| crystal | case | functional | remark | result |
|---|---|---|---|---|
| the reaction Ir(cyclo[CCHCHCHCH])(CO)2* → Ir(CO)2* + cyclo[CCHCHCHCH]* on Ir(111) | - | harmonic transition-state theory on r2SCAN+rVV10//rev-vdW-DF2 | the same calculation in rev-vdW-DF2 missed its lab check on barriers; an adsorbate's ring lies on the surface, and has nearly left its metal | log10 k_fwd (s⁻¹) at 200 °C 3.8; log10 k_fwd (s⁻¹) at 300 °C 5.6; log10 k_fwd (s⁻¹) at 400 °C 6.8 |
| reaction SiH4* → SiH3* + H* on Ru/Si-terminated CsCl-type RuSi(110) with 3.1 PF3 per nm² preadsorbed | 0.97 nm² cell | harmonic transition-state theory on rev-vdW-DF2 | this method missed its lab check on clean surfaces' barriers | log10 k_fwd (s⁻¹) at 200 °C 10.6; log10 k_fwd (s⁻¹) at 300 °C 11.0; log10 k_fwd (s⁻¹) at 400 °C 11.4; log₁₀(k_−1/s⁻¹), reverse step, per site with θ = 1 for each reacting adsorbate, T = 300 °C 9.3; log10 of the reactive sticking probability at 300 °C, assuming no blocking by the layer 0.0 |
| C–H bond scission in C5H6* to give C5H5* and H* on Pt(111) | - | harmonic transition-state theory on optB88-vdW//rev-vdW-DF2 | the same calculation in rev-vdW-DF2 missed its lab check on barriers | log10 k_fwd (s⁻¹) at 200 °C 6.2; log10 k_fwd (s⁻¹) at 300 °C 7.5; log10 k_fwd (s⁻¹) at 400 °C 8.5; log₁₀(k_−1/s⁻¹), reverse step, per site with θ = 1 for each reacting adsorbate, T = 300 °C 5.5; log₁₀ of the surface reaction probability per collision from the gas phase at 300 °C 0.0 |
| adsorbed Ta(CH3)3Cl2 reacting with adsorbed H to give adsorbed Ta(CH3)3Cl plus adsorbed HCl on the Si-terminated (10-12) surface of TaSi2 precovered with 13.8 H per nm² | 1.53 nm² cell | harmonic transition-state theory on RPBE//rev-vdW-DF2 | the surface itself rearranges; the layer rearranges into a higher form than its reference, and a lower one may exist; may be too fast, as any rise to the separated fragments isn't counted | lg(kf/s⁻¹) at 200 °C, site-normalised, unit coverages -9.5; lg(kf/s⁻¹) at 300 °C, site-normalised, unit coverages -5.5; lg(kf/s⁻¹) at 400 °C, site-normalised, unit coverages -2.6 |
| decomposition of surface-bound CH2CC to surface-bound CH2 and C2 on aluminum-terminated NiAl(100) | - | harmonic transition-state theory on optB88-vdW//rev-vdW-DF2 | the same calculation in rev-vdW-DF2 missed its lab check on barriers | log10 k_fwd (s⁻¹) at 200 °C -3.4; log10 k_fwd (s⁻¹) at 300 °C -0.4; log10 k_fwd (s⁻¹) at 400 °C 1.7; log₁₀(k_−1/s⁻¹), reverse step, per site with θ = 1 for each reacting adsorbate, T = 300 °C -1.2 |
| elementary step CHCHCCHC* + * → CHCCHC* + CH* on Rh(100) | - | harmonic transition-state theory on r2SCAN+rVV10//rev-vdW-DF2 | the same calculation in rev-vdW-DF2 missed its lab check on barriers | log10 k_fwd (s⁻¹) at 200 °C 3.6; log10 k_fwd (s⁻¹) at 300 °C 5.3; log10 k_fwd (s⁻¹) at 400 °C 6.5; log₁₀(k_−1/s⁻¹), reverse step, per site with θ = 1 for each reacting adsorbate, T = 300 °C -1.7 |
| step in which adsorbed W(C2H5)Cl4 and adsorbed H react to give adsorbed WCl4 and adsorbed C2H6 on W(110) | - | harmonic transition-state theory on rev-vdW-DF2 | this method missed its lab check on barriers; only an estimate, as no saddle converged | lg(kf/s⁻¹) at 200 °C, site-normalised, unit coverages -2.2; lg(kf/s⁻¹) at 300 °C, site-normalised, unit coverages 0.5; lg(kf/s⁻¹) at 400 °C, site-normalised, unit coverages 2.4; log₁₀(k_−1/s⁻¹), reverse step, per site with θ = 1 for each reacting adsorbate, T = 300 °C 0.3 |
| surface reaction of adsorbed NH3 with adsorbed Cl, giving adsorbed NH2 and HCl, on the mixed Sc/Si-terminated (010) face of ScSi with axes ordered c < a < b | - | harmonic transition-state theory on RPBE//rev-vdW-DF2 | freeing the products takes more than this barrier; the path's real top is probably higher; only an estimate, as no saddle converged; a reactant or product has no intact minimum | lg(kf/s⁻¹) at 200 °C, site-normalised, unit coverages -5.6; lg(kf/s⁻¹) at 300 °C, site-normalised, unit coverages -2.5; lg(kf/s⁻¹) at 400 °C, site-normalised, unit coverages -0.2 |
| the reaction AlH(Cp)* → Al(Cp)* + H* on Al-terminated D023-ZrAl3(110) | - | harmonic transition-state theory on RPBE//rev-vdW-DF2 | - | log10 k_fwd (s⁻¹) at 200 °C 12.1; log10 k_fwd (s⁻¹) at 300 °C 12.3; log10 k_fwd (s⁻¹) at 400 °C 12.4; log₁₀(k_−1/s⁻¹), reverse step, per site with θ = 1 for each reacting adsorbate, T = 300 °C 11.3 |
| the reaction Hf(N(CH3)2)4(NH2)* → Hf(N(CH3)2)4(NH)* + H* on Hf/N-terminated HfN(100) | - | harmonic transition-state theory on optB88-vdW//rev-vdW-DF2 | the same calculation in rev-vdW-DF2 missed its lab check on barriers | log10 k_fwd (s⁻¹) at 200 °C 2.3; log10 k_fwd (s⁻¹) at 300 °C 4.1; log10 k_fwd (s⁻¹) at 400 °C 5.5; log₁₀(k_−1/s⁻¹), reverse step, per site with θ = 1 for each reacting adsorbate, T = 300 °C -4.0 |
| the reaction Al(CH3)2Cl* → Al(CH3)Cl* + CH3* on Al/Co-terminated CoAl(110) precovered with 6.6 Cl per nm² | 0.91 nm² cell | harmonic transition-state theory on RPBE//rev-vdW-DF2 | an adsorbed state may be short-lived; may include the slab's own magnetism; the program warned about an electronic state; the layer rearranges into a higher form than its reference, and a lower one may exist; may be too fast, as any rise to the separated fragments isn't counted; the reactant is unbound in this method, so this means little | log10 k_fwd (s⁻¹) at 200 °C 8.1; log10 k_fwd (s⁻¹) at 300 °C 8.8; log10 k_fwd (s⁻¹) at 400 °C 9.3 |
| the reaction CH3OH* → CH3O* + H* on Mo(321) precovered with 2.4 (Cp) per nm² | 1.67 nm² cell | harmonic transition-state theory on optB88-vdW//rev-vdW-DF2 | the same calculation in rev-vdW-DF2 missed its lab check on clean surfaces' barriers; the layer has a lower arrangement that the search missed | log10 k_fwd (s⁻¹) at 200 °C 11.7; log10 k_fwd (s⁻¹) at 300 °C 11.9; log10 k_fwd (s⁻¹) at 400 °C 12.1; log₁₀(k_−1/s⁻¹), reverse step, per site with θ = 1 for each reacting adsorbate, T = 300 °C -3.1 |
| reaction SiH2I2* → SiH2I* + I* on Si-terminated CoSi2(111) precovered with 3.4 (EtCp) per nm² | 1.49 nm² cell | harmonic transition-state theory on rev-vdW-DF2 | this method missed its lab check on clean surfaces' barriers; the layer has a lower arrangement that the search missed; a lower path may have been missed; no saddle, and the path may rise further | log10 k_fwd (s⁻¹) at 200 °C -8.8; log10 k_fwd (s⁻¹) at 300 °C -4.8; log10 k_fwd (s⁻¹) at 400 °C -1.9; log10 of the reactive sticking probability at 300 °C, assuming no blocking by the layer -18.0 |
| the reaction AlH(CH3)2* → Al(CH3)2* + H* on Al-terminated Al3Ta(110) precovered with 8.6 CH3 per nm² | 1.4 nm² cell | harmonic transition-state theory on RPBE//rev-vdW-DF2 | an adsorbed state may be short-lived; the layer has a lower arrangement that the search missed; the layer rearranges into a higher form than its reference, and a lower one may exist | log10 k_fwd (s⁻¹) at 200 °C -16.0; log10 k_fwd (s⁻¹) at 300 °C -11.4; log10 k_fwd (s⁻¹) at 400 °C -8.2 |
| AlH2Cl(a) → AlHCl(a) + H(a) on the Al-terminated (10-11) face of Ni2Al3 | - | harmonic transition-state theory on r2SCAN+rVV10//rev-vdW-DF2 | the same calculation in rev-vdW-DF2 missed its lab check on barriers | log10 k_fwd (s⁻¹) at 200 °C 9.5; log10 k_fwd (s⁻¹) at 300 °C 10.1; log10 k_fwd (s⁻¹) at 400 °C 10.6; log₁₀(k_−1/s⁻¹), reverse step, per site with θ = 1 for each reacting adsorbate, T = 300 °C 9.1; log₁₀ of the surface reaction probability per collision from the gas phase at 300 °C 0.0 |
| dissociation of adsorbed SiH3N(CH3)2 into SiH2N(CH3)2* and H* on Si-terminated NiSi2(111) bearing 1.7 PF3 per nm² | 1.15 nm² cell | harmonic transition-state theory on rev-vdW-DF2 | this method missed its lab check on clean surfaces' barriers; an adsorbed state may be short-lived; the barrier may be too high, as the path starts above the reactants' lowest state; the saddle has no imaginary mode on a rigid slab; may be too fast, as any rise to the separated fragments isn't counted | log10 k_fwd (s⁻¹) at 200 °C 6.8; log10 k_fwd (s⁻¹) at 300 °C 7.7; log10 k_fwd (s⁻¹) at 400 °C 8.3 |
| the reaction ScCp3* → ScCp2* + (Cp)* on Al/Sc-terminated Al3Sc(111) precovered with 2.5 CH3CH(CH2)CH3 per nm² | 2.03 nm² cell | harmonic transition-state theory on optB88-vdW//rev-vdW-DF2 | the same calculation in rev-vdW-DF2 missed its lab check on clean surfaces' barriers; the barrier may be too high, as the path starts above the reactants' lowest state; only an estimate, as no saddle converged; may be too fast, as any rise to the separated fragments isn't counted | log10 k_fwd (s⁻¹) at 200 °C 5.4; log10 k_fwd (s⁻¹) at 300 °C 6.7; log10 k_fwd (s⁻¹) at 400 °C 7.5 |
| surface reaction SiHBr3(a) → SiBr3(a) + H(a) on the Si termination of HfSi(210) (unit cell axes b < c < a) | - | harmonic transition-state theory on r2SCAN+rVV10//rev-vdW-DF2 | the same calculation in rev-vdW-DF2 missed its lab check on barriers; it probably has a faster way to split | log10 k_fwd (s⁻¹) at 200 °C 12.4; log10 k_fwd (s⁻¹) at 300 °C 12.4; log10 k_fwd (s⁻¹) at 400 °C 12.4; log₁₀(k_−1/s⁻¹), reverse step, per site with θ = 1 for each reacting adsorbate, T = 300 °C 9.0; log₁₀ of the surface reaction probability per collision from the gas phase at 300 °C 0.0 |
| MoO2Br2* → MoO2Br* + Br* on Si-terminated Mo3Si(110) with 8.9 Si/nm² preadsorbed | 1.35 nm² cell | harmonic transition-state theory on optB88-vdW//rev-vdW-DF2 | the same calculation in rev-vdW-DF2 missed its lab check on clean surfaces' barriers; may be too fast, as any rise to the separated fragments isn't counted | log10 k_fwd (s⁻¹) at 200 °C 9.9; log10 k_fwd (s⁻¹) at 300 °C 10.4; log10 k_fwd (s⁻¹) at 400 °C 10.7; log₁₀ of the surface reaction probability per collision from the gas phase at 300 °C 0.0 |
| HCOOH* dissociation to HCOO* + H* on PF3/Ru(0001) with 2.9 PF3 species/nm² | 1.02 nm² cell | harmonic transition-state theory on r2SCAN+rVV10//rev-vdW-DF2 | the same calculation in rev-vdW-DF2 missed its lab check on clean surfaces' barriers | log10 k_fwd (s⁻¹) at 200 °C 11.1; log10 k_fwd (s⁻¹) at 300 °C 11.5; log10 k_fwd (s⁻¹) at 400 °C 11.8; log₁₀(k_−1/s⁻¹), reverse step, per site with θ = 1 for each reacting adsorbate, T = 300 °C 1.4 |
| Mo(CO)6* → Mo(CO)5* + CO* step on Si-terminated tetragonal-phase MoSi2(112) at a N(CH3)2 pre-coverage of 3.6 nm⁻² | 1.65 nm² cell | harmonic transition-state theory on optB88-vdW//rev-vdW-DF2 | the same calculation in rev-vdW-DF2 missed its lab check on clean surfaces' barriers; may be too fast, as any rise to the separated fragments isn't counted | log10 k_fwd (s⁻¹) at 200 °C -8.6; log10 k_fwd (s⁻¹) at 300 °C -5.5; log10 k_fwd (s⁻¹) at 400 °C -3.3; log10 of the reactive sticking probability at 300 °C, assuming no blocking by the layer -17.2 |
| the reaction CH3NH2* → CH3NH* + H* on Al/Cu-terminated η2-CuAl(001) (axes b < c < a) | - | harmonic transition-state theory on RPBE//rev-vdW-DF2 | - | log10 k_fwd (s⁻¹) at 200 °C 3.4; log10 k_fwd (s⁻¹) at 300 °C 5.1; log10 k_fwd (s⁻¹) at 400 °C 6.3; log₁₀(k_−1/s⁻¹), reverse step, per site with θ = 1 for each reacting adsorbate, T = 300 °C 3.2; log₁₀ of the surface reaction probability per collision from the gas phase at 300 °C -5.2 |
| reaction Co(iPr-amd)2* → Co(CH3CH(CH3)NC(CH3)NC(CH3)CH3)(iPr-amd)* + H* on Co/Si-terminated CoSi(100) precovered with 5.1 Cl per nm² | 1.56 nm² cell, iPr-amd: N,N'-diisopropylacetamidinate | harmonic transition-state theory on r2SCAN+rVV10//rev-vdW-DF2 | the same calculation in rev-vdW-DF2 missed its lab check on clean surfaces' barriers; the energy of spin polarization is rev-vdW-DF2's; includes a transfer of charge that depends on the cell, and is probably overstated; the slab's lower magnetic state isn't used; may be too fast, as any rise to the separated fragments isn't counted; may be off by tenths of an eV, from the treatment of spin; may be bound too weakly, as this method favours another spin | log10 k_fwd (s⁻¹) at 200 °C 2.3; log10 k_fwd (s⁻¹) at 300 °C 3.9; log10 k_fwd (s⁻¹) at 400 °C 5.0 |
| reaction Al(N(CH3)2)I* → Al(N(CH3)2)* + I* on Al/Cu-terminated θ-CuAl2(101) | - | harmonic transition-state theory on r2SCAN+rVV10//rev-vdW-DF2 | the same calculation in rev-vdW-DF2 missed its lab check on barriers; the surface itself rearranges | log10 k_fwd (s⁻¹) at 200 °C 8.2; log10 k_fwd (s⁻¹) at 300 °C 8.9; log10 k_fwd (s⁻¹) at 400 °C 9.5; log₁₀(k_−1/s⁻¹), reverse step, per site with θ = 1 for each reacting adsorbate, T = 300 °C 7.6 |
| reaction Ti(CH3)2Cp2* → Ti(CH3)2(Cp)* + (Cp)* on Si-terminated C54-TiSi2(111) precovered with 7.7 CH3 per nm² | 1.82 nm² cell | harmonic transition-state theory on r2SCAN+rVV10//rev-vdW-DF2 | the same calculation in rev-vdW-DF2 missed its lab check on clean surfaces' barriers; the surface itself rearranges; only an estimate, as no saddle converged; may be too fast, as any rise to the separated fragments isn't counted | log10 k_fwd (s⁻¹) at 200 °C -12.1; log10 k_fwd (s⁻¹) at 300 °C -7.2; log10 k_fwd (s⁻¹) at 400 °C -3.8; log10 of the reactive sticking probability at 300 °C, assuming no blocking by the layer -19.5 |
| the reaction WCl5* → WCl4* + Cl* on Si-terminated tetragonal WSi2(112) precovered with 3.2 N(CH3)2 per nm² | 1.24 nm² cell | harmonic transition-state theory on r2SCAN+rVV10//rev-vdW-DF2 | the same calculation in rev-vdW-DF2 missed its lab check on clean surfaces' barriers; only an estimate, as no saddle converged; may be too fast, as any rise to the separated fragments isn't counted | log10 k_fwd (s⁻¹) at 200 °C 11.7; log10 k_fwd (s⁻¹) at 300 °C 11.8; log10 k_fwd (s⁻¹) at 400 °C 11.9; log10 of the reactive sticking probability at 300 °C, assuming no blocking by the layer 0.0 |
| surface reaction SiH3N(CH3)2* → N(CH3)2* + SiH3* on NiSi(111) (Ni/Si termination) precovered with 0.6 iPr-dad/nm² | 1.54 nm² cell, iPr-dad: 1,4-diisopropyl-1,4-diazabutadiene | harmonic transition-state theory on optB88-vdW//rev-vdW-DF2 | the same calculation in rev-vdW-DF2 missed its lab check on clean surfaces' barriers; an adsorbed state may be short-lived; may be too fast, as any rise to the separated fragments isn't counted | log10 k_fwd (s⁻¹) at 200 °C 13.0; log10 k_fwd (s⁻¹) at 300 °C 13.0; log10 k_fwd (s⁻¹) at 400 °C 13.0 |
| the reaction TiCl4* + SiI3* → TiCl3* + SiClI3* on Si/Ti-terminated Ti5Si3(0001) | - | harmonic transition-state theory on r2SCAN+rVV10//rev-vdW-DF2 | the same calculation in rev-vdW-DF2 missed its lab check on barriers; run without spin, with rev-vdW-DF2's change with spin added; the program warned about an electronic state; close to its periodic image, so may depend on the cell's size; a much lower path may exist; the path's real top is probably higher; only an estimate, as no saddle converged | lg(kf/s⁻¹) at 200 °C, site-normalised, unit coverages -13.8; lg(kf/s⁻¹) at 300 °C, site-normalised, unit coverages -9.2; lg(kf/s⁻¹) at 400 °C, site-normalised, unit coverages -5.9 |
| the reaction SiCl2CH3* → CH3* + SiCl2* on Si-terminated Mo5Si3(110) | - | harmonic transition-state theory on optB88-vdW//rev-vdW-DF2 | the same calculation in rev-vdW-DF2 missed its lab check on barriers | log10 k_fwd (s⁻¹) at 200 °C -0.4; log10 k_fwd (s⁻¹) at 300 °C 1.9; log10 k_fwd (s⁻¹) at 400 °C 3.6; log₁₀(k_−1/s⁻¹), reverse step, per site with θ = 1 for each reacting adsorbate, T = 300 °C 0.9 |